Simulation summary

ScInSe2 (P63/mmc, hexagonal) / DFT (PBEsol) (remark: without LO-TO splitting) / highest Γ-point phonon frequency 291 cm⁻¹
Al6P3As2Sb (Pmm2, orthorhombic) / PET-MAD-S 1.6 (machine-learned potential) (remark: without LO-TO splitting) / highest Γ-point phonon frequency 447 cm⁻¹
TiSn2 (I4/mcm, tetragonal) / optPBE-vdW / average volume per atom 23.2 Å³/atom
AuCuCoSn (P3m1, trigonal) / DFT (PBEsol) / Debye temperature ΘD from the average sound velocity 166.4 K
RbRhTe2 (R-3m, rhombohedral) / rSCAN / computed minimum vertical band gap 0.893 eV
Ge3C (R3m, rhombohedral) / PET-OMAD-S (machine-learned potential) / elastic constant C44 49.81 GPa / Hill-averaged Poisson ratio 0.273 / empirically estimated Vickers hardness 7.695 GPa / isotropic aggregate VP 5.373 km s⁻¹ / transverse sound velocity vt of the polycrystalline aggregate 3.004 km s⁻¹ / Debye temperature ΘD from the average sound velocity 388.0 K
Al2GeTe (I-42d, tetragonal) / optPBE-vdW / formation energy -0.27 eV per atom
KC2S2 (I4/mmm, tetragonal) / optB88-vdW / formation energy -0.32 eV per atom